* Ga2In5As7 (R3m): PBE0 theoretical electronic band gap 1.0 eV